r²SCAN+rVV10 gives ThCBr (space group C2/m) a plasma frequency averaged over directions in the layer plane of 3.63 eV.
r²SCAN+rVV10 predicts that thorium tritelluride (ThTe<sub>3</sub>) (space group Cmcm) has a plasma frequency averaged over directions in the layer plane of 5.96 eV.
r²SCAN+rVV10 predicts that YCCl (space group P2<sub>1</sub>/c) has a plasma frequency averaged over directions in the layer plane of 3.01 eV.